DFT results

We ran r2SCAN+rVV10 on an O atom (bonded to 2 Si of the surface) of reacted N2O (split into N2 (with no bond to the surface) and O (on Si)) on (OH + H)/Si(100)-(2×1) (one pair per dimer, all OH on one side of the row) (coverage 0.85 per nm²) (remark: other products may be lower) and found that its shortest O–Si bond length to the surface is 1.65 Å, its longest O–Si bond length to the surface is 1.66 Å and its vertical offset Δz from the highest non-H atom of the pre-adsorption surface is -0.9 Å.

When the band of the bend of OH bonded to two Al and Hf (mixed with the symmetric Hf-O stretch of O bonded to two Al and Hf; the 2nd highest in wavenumber of 3 such; 2 modes per cell) at the reacting site after the step O-H* + O-HfCl3* → (O)2HfCl2* + HCl (earlier: HfCl4 binds at O-H and loses Cl as HCl) on surface-hydroxylated α-Al2O3(0001) with bridge-bonded OH at an areal density of 15.3 nm⁻² (1.4 nm² cell) is calculated with r2SCAN+rVV10 (remark: such values missed their lab check in r2SCAN+rVV10; the product may have lower forms), the ν̃_harm of the band's lowest-wavenumber component is 871 cm-1 and the position of the band's highest-lying mode in the harmonic approximation is 881 cm-1.

We ran HSE06 on Ge on Si's site next to interstitial H in beta-Si3N4 (P63/m) (in its lowest form at each charge) (remark: not checked against measurements) and found that its lowest principal value of the defect elastic dipole, q = -1, Fermi energy at the valence-band maximum (expansion positive) is 2.7 eV, its intermediate principal double-force moment of the defect (elastic dipole, positive = expansive), charge -1, Fermi level at the top of the valence band is 5.8 eV and its P_max(q = -1, E_F = E_VBM), largest eigenvalue of the elastic dipole tensor (positive = expansion) is 19.0 eV.

We ran ωB97X-D3(BJ) on gaseous YH(NHMe)2⁺ (doublet, cation of: hydridobis(methylamido)yttrium) and found that its lowest Hirshfeld spin population on one methylamido ligand is 0.05 and its highest Hirshfeld spin population on one methylamido ligand is 0.93.

When tantalum in an interstitial position in sinoite (disilicon dinitride oxide) is calculated with r2SCAN (remark: the spin is unsure; a lower state may be missing), the m_loc(Ta), q = +4, PAW-sphere projection is 0.77 μB, the m_loc(Ta), q = +3, PAW-sphere projection is 1.41 μB, the m_loc(Ta), q = 0, PAW-sphere projection is 0.56 μB and the m_loc(Ta), q = -2, PAW-sphere projection is 0.59 μB.

We ran r2SCAN+rVV10//rev-vdW-DF2 on the reaction Ir(EtCp)(cod)(g) + AlH3(N(CH3)3)(g) → IrAl(s) + cyclo[C(CHCH3)CHCHCHCH](g) + 5 C2H4(g) + HCN(g) + 2 H2(g) (cod: 1,5-cyclooctadiene) (remark: this method missed its lab check, putting depositions too far uphill) and found that its electronic energy change of the reaction, ΔE is 3.77 eV, its reaction free energy ΔG(T = 200 °C, p_i = 1 bar for each gas) is -2.35 eV, its reaction free energy ΔG(T = 300 °C, p_i = 1 bar for each gas) is -3.49 eV and its reaction free energy ΔG(T = 400 °C, p_i = 1 bar for each gas) is -4.62 eV.

We ran transition-state theory on rev-vdW-DF2//r2SCAN+rVV10 on RuO4 adsorbed on amorphous Ta2O5 with 4.7×10¹⁴ OH/cm² (1.27 nm² cell, gas at 10 Pa) (remark: not checked against measurements; one patch of a glass that a learned potential made; the slab has a lower form) and found that its log10 θ_eq of the intact molecule at 250 °C, neglecting reactions is -7.5.

When the aqueous cleavage of the Si-H bond of Si(SiH3)3-H (a cluster model of silicon) by HCl (3 further explicit waters, etchant at 1 mol/L, its parts already together, direct path with no adduct) is calculated with PBE0-D3(BJ)/SMD//B3LYP-D4 (remark: this method missed its lab check; the change with temperature is unreliable), the log₁₀(k_TST/s⁻¹) per bond (80 °C, [preassociated etchant] = 1 M) is -2.7.

We ran HSE06 on r2SCAN+rVV10 geometries on NaCl-type AlN with In substituting 16.7% of the cations (stress-free, one quasi-random Al40In8N48 cell) (remark: the same calculation in r2SCAN+rVV10 missed its lab check) and found that its ΔE relative to wurtzite is 478.1 meV per formula unit.

We ran scalar-relativistic MP2 on a two-atom system of uncharged B and Sc in free space (lowest electronic state found, relative to the separate atoms) (remark: not checked against measurements) and found that its V(r = 0.35 Å) is 714.3 eV, its V(r = 0.4 Å) is 512.6 eV, its V(r = 0.45 Å) is 380.9 eV, its V(r = 0.5 Å) is 290.9 eV, its V(r = 0.6 Å) is 175.5 eV and its V(r = 0.7 Å) is 104.2 eV.

When an F atom (in C4HF5, which has no bond to the surface; bonded to C; F-C 1.34 Å) of reacted hexafluorobutadiene (split into C4HF5 (with H from the slab, with no bond to the surface) and HF (with H from the slab, with no bond to the surface)) on TiN(111) slab capped by a complete O plane in place of the next N plane, with one O–H bond per three capping O atoms (coverage 1.08 per nm²) is calculated with RPBE ΔSCF on r2SCAN+rVV10 geometries (remark: not checked against measurements; an idealized termination; other products may be lower; a charge-transfer final state, so the main line may lie higher), the shift in fluorine 1s binding energy, referred to the vacuum level by adding the adsorbate-free surface's work function, from that of C-bonded F lying 1.35 Å from its heavy neighbor in C4F6 vapor is -2.91 eV.

When tin substituting for gallium paired with a zinc vacancy defect in indium gallium zinc oxide (P2/m, No. 10) (Ga and Zn ordered in rows, charge -1) is calculated with r2SCAN, the O Bader charge averaged over 2 atoms located 2.9 Å from the center of the defect is -1.29 e, the net Bader charge of one oxygen atom located 3.4 Å from the center of the defect, for the lower-valued of 2 kinds of site there is -1.30 e, the Bader charge on a single O atom at 3.4 Å from the defect centre, the higher of 2 distinct values there is -1.22 e, the Bader charge of one Ga atom 3.6 Å from the defect center is 1.92 e, the Bader charge of one O atom 3.6 Å from the defect center is -1.31 e and the Bader charge of one Ga atom 3.7 Å from the defect center is 1.92 e.

We ran PBEsol on nickel in an interstitial position in magnesium monoxide (neutral) and found that its distance between Ni and its 2 nearest O neighbours is 1.79 Å, its distance between Ni and its 2 nearest Mg neighbours is 2.05 Å and its interatomic distance r(Ni–Mg) to the 3rd closest Mg atom is 2.42 Å.

We ran LAK on r2SCAN geometries on an In atom (neighbours O at 2.07, 2.10, 2.13 and 2.13 Å; H at 2.27 Å; nearest metal In at 3.22 Å; 2.27 Å from the defect) at interstitial H (charge 0; as H on metal; nearest metals In at 2.3 Å, Ga at 2.3 Å, In at 2.4 Å, Ga at 2.4 Å and Ga at 2.9 Å) in amorphous In-Ga-Zn oxide (In:Ga:Zn = 2:2:1) (remark: a learned potential made the glass; the isotropic part lacks core polarization; this form is never the stable one in HSE06) and found that its ¹¹⁵In isotropic hyperfine coupling constant is -165 MHz, its smallest-magnitude principal value of the ¹¹⁵In hyperfine tensor is -153 MHz, its ¹¹⁵In hyperfine interaction along the principal axis of second-strongest coupling is -169 MHz and its ¹¹⁵In HFCC (largest-magnitude principal component) is -173 MHz.

When antipolar orthorhombic (Pbca) HfO2 with Si on 12.5% of the cation sites, with the dopants filling adjacent cation planes in turn, normal to the polar phase's b axis (stress-free, Hf28Si4O64 cell) is calculated with r2SCAN+rVV10, the cell volume per cation is 32.19 Å³.

When the gas-phase dissociative electron attachment e⁻ + dmamp → (CH3)2NCH2C(CH3)2 + O⁻ (parent molecule: 1-dimethylamino-2-methyl-2-propoxyl radical) is calculated with ωB97M-V//ωB97X-D3(BJ) (remark: not checked against measurements), the minimum energy thermochemically required for the reaction at 0 K is 2.49 eV.

We ran optB88-vdW//rev-vdW-DF2 on the reaction MoO(PhEt)* → MoO* + PhEt* on Mo(110) (PhEt: ethylbenzene) (remark: this method puts whole depositions too far uphill) and found that its Δ_rE for separately adsorbed species is 0.25 eV.

When hydrogen transfer from CHNH2* to the Sc/Si-terminated ScSi(010) surface (c < a < b axis convention) to give CNH2* and H* is calculated with rev-vdW-DF2 (remark: the program warned about an electronic state), the stretched C-H bond length in the TS geometry (bond breaking) is 1.63 Å, the absolute value of the transition-state imaginary frequency, frozen slab is 1041 cm-1, the net Bader charge of the adsorbate at the transition state is -1.79 e and the change in forward activation energy on including zero-point energy is -0.17 eV.

We ran r2SCAN with spin–orbit coupling + Boltzmann transport on D022 tantalum trialuminide (I4/mmm, No. 139) (D022 structure) (remark: the same calculation in r2SCAN missed its lab check) and found that its phonon-limited electrical resistivity along a at 373 K is 36.2 uOhm cm, its ρ_c(373 K), phonon-limited is 49.3 uOhm cm and its phonon-limited electrical resistivity at 373 K, averaged over directions is 39.7 uOhm cm.

When Al on Ga's site with added H near the interface of amorphous HfO2 on amorphous InGa3Zn2O8 (1.1 Å into the amorphous InGa3Zn2O8 from interface 1) is calculated with HISS (remark: one site in one model; not checked against measurements), the defect passivation energy, H2 molecule reference, mid-gap Fermi level of amorphous InGa3Zn2O8 (negative = energy released) is -2.30 eV.

When an H atom (of a hydroxyl; nearest O at 0.966 and 2.13 Å; its O has Zn at 1.96 Å (which has 4 O), In at 2.13 Å (6 O)) at interstitial H (charge -1; as a hydroxyl; nearest metals Zn at 2.4 Å, In at 2.5 Å, Zn at 2.6 Å, In at 2.6 Å and Zn at 2.8 Å) in In-Zn-O in the amorphous phase (In:Zn at. ratio 1:3) is calculated with HSE06 on r2SCAN geometries (remark: such values missed their lab check, which had only other elements; a learned potential made the glass; metals trap two of the electrons, and in HSE06 such forms are almost never as stable as charge +1; includes a lasting rearrangement of the glass), the electric quadrupole coupling constant C_Q of the ²H nucleus is 0.296 MHz and the η_Q is 0.06.

We ran transition-state theory on rev-vdW-DF2//r2SCAN+rVV10 on the reaction O-H* + HfCl4 → O-HfCl3* + HCl at a full inhibitor layer of (dimethylamino)trimethylsilane (bound by SiMe3(NMe2) + H* → SiC3H9* + C2H7N; 2.7 per nm²), less one molecule per cell, on amorphous MoO3 with 4.1 OH per nm² (a model of molybdenum's native oxide) (1.46 nm² cell, gas at 10 Pa) (remark: not checked against measurements; a surface atom is drawn up, over an unknown barrier; an unconfirmed saddle; one patch of a glass that a learned potential made; with estimated vibrations) and found that its base-10 logarithm of the per-site net rate in s⁻¹ at 150 °C, assuming no competing reactions is 3.9, its base-10 logarithm of the per-site net rate in s⁻¹ at 250 °C, assuming no competing reactions is 3.3 and its base-10 logarithm of the per-site net rate in s⁻¹ at 350 °C, assuming no competing reactions is 2.9.

We ran ωB97M-V//ωB97X-D3(BJ) on gaseous SiOF2 (name: difluorooxosilicon) and found that its IP_vert is 12.13 eV and its first adiabatic ionization energy is 11.54 eV.

We ran RPBE on one Rh atom adsorbed on bare β-Mo2N-type tetragonal W2N(001) (remark: the same calculation in r2SCAN+rVV10 missed its lab check on barriers; the surface is metastable, as it has a lower form) and found that its ΔE_hop, easy direction is 1.242 eV and its ΔE_hop, second easiest direction is 1.306 eV.